Simulation summary

Crystal	Symmetry	System	Method	Result
Ga3PdSr2	P6/mmm	spin-orbit: if heavy	r²SCAN	r2SCAN electron-phonon resistivity at 300 K in the lowest-resistivity direction, including any SOC correction 42.59 micro-ohm cm; resistivity anisotropy ρ_max/ρ_min (r2SCAN, with any spin-orbit correction) 3.08; electrical resistivity due to phonon scattering at 77 K in the Ziman approximation, using r2SCAN with any correction for spin-orbit interaction 11.45 micro-ohm cm; phonon-limited TCR at 300 K (r2SCAN, including any SOC correction) 0.345 % per K; r2SCAN Drude scattering time τ of electrons at 300 K, including any SOC correction 4.6 fs; ħω_p (r2SCAN, incl. any SOC correction) 4.40 eV
Ga3CuLi4	P-4m2	-	r²SCAN	r2SCAN electron-phonon resistivity at 300 K in the lowest-resistivity direction, including any SOC correction 8.81 micro-ohm cm
La4B2N5	C2/m	-	r²SCAN	r2SCAN electron-phonon resistivity at 300 K in the lowest-resistivity direction, including any SOC correction 26.89 micro-ohm cm
TiSc2N3	P-3m1	-	r²SCAN	r2SCAN electron-phonon resistivity at 300 K in the lowest-resistivity direction, including any SOC correction 18.54 micro-ohm cm
CdMo2C	P63/mmc	-	r²SCAN	r2SCAN electron-phonon resistivity at 300 K in the lowest-resistivity direction, including any SOC correction 36.52 micro-ohm cm
La2AlSi3	Imm2	-	r²SCAN	r2SCAN electron-phonon resistivity at 300 K in the lowest-resistivity direction, including any SOC correction 16.27 micro-ohm cm
CuDy2S	Cmcm	-	r²SCAN	r2SCAN electron-phonon resistivity at 300 K in the lowest-resistivity direction, including any SOC correction 26.80 micro-ohm cm
RhNi3Sm4	Pmm2	-	r²SCAN	r2SCAN electron-phonon resistivity at 300 K in the lowest-resistivity direction, including any SOC correction 28.94 micro-ohm cm
Pd5P2	C2/c	-	r²SCAN	r2SCAN electron-phonon resistivity at 300 K in the lowest-resistivity direction, including any SOC correction 69.32 micro-ohm cm
In2Ti3N	P4132	-	r²SCAN	r2SCAN electron-phonon resistivity at 300 K in the lowest-resistivity direction, including any SOC correction 81.32 micro-ohm cm
Sc3SiSe2	C2/m	spin-orbit: if heavy	r²SCAN	r2SCAN electron-phonon resistivity at 300 K in the lowest-resistivity direction, including any SOC correction 18.78 micro-ohm cm; resistivity anisotropy ρ_max/ρ_min (r2SCAN, with any spin-orbit correction) 1.12; electrical resistivity due to phonon scattering at 77 K in the Ziman approximation, using r2SCAN with any correction for spin-orbit interaction 2.24 micro-ohm cm; phonon-limited TCR at 300 K (r2SCAN, including any SOC correction) 0.385 % per K; r2SCAN Drude scattering time τ of electrons at 300 K, including any SOC correction 16.9 fs; ħω_p (r2SCAN, incl. any SOC correction) 3.86 eV
PdV7	I4/mmm	-	r²SCAN	r2SCAN electron-phonon resistivity at 300 K in the lowest-resistivity direction, including any SOC correction 22.79 micro-ohm cm
Sc2N	Fd-3m	spin-orbit: if heavy	r²SCAN	r2SCAN electron-phonon resistivity at 300 K in the lowest-resistivity direction, including any SOC correction 41.60 micro-ohm cm; resistivity anisotropy ρ_max/ρ_min (r2SCAN, with any spin-orbit correction) 1.00; phonon-limited electrical resistivity at 77 K from the Ziman formula 2.69 micro-ohm cm; phonon-limited TCR at 300 K (r2SCAN, including any SOC correction) 0.436 % per K; r2SCAN Drude scattering time τ of electrons at 300 K, including any SOC correction 12.9 fs; ħω_p (r2SCAN, incl. any SOC correction) 3.02 eV
Ti3CN2	P-3m1	spin-orbit: if heavy	r²SCAN	r2SCAN electron-phonon resistivity at 300 K in the lowest-resistivity direction, including any SOC correction 15.75 micro-ohm cm; resistivity anisotropy ρ_max/ρ_min (r2SCAN, with any spin-orbit correction) 1.09; electrical resistivity due to phonon scattering at 77 K in the Ziman approximation, using r2SCAN with any correction for spin-orbit interaction 0.98 micro-ohm cm; phonon-limited TCR at 300 K (r2SCAN, including any SOC correction) 0.465 % per K; r2SCAN Drude scattering time τ of electrons at 300 K, including any SOC correction 6.7 fs; ħω_p (r2SCAN, incl. any SOC correction) 6.62 eV
Zr3InN2	P63/mmc	-	r²SCAN	r2SCAN electron-phonon resistivity at 300 K in the lowest-resistivity direction, including any SOC correction 87.97 micro-ohm cm
Cu3BSe4	I-42m	-	r²SCAN	r2SCAN electron-phonon resistivity at 300 K in the lowest-resistivity direction, including any SOC correction 27.35 micro-ohm cm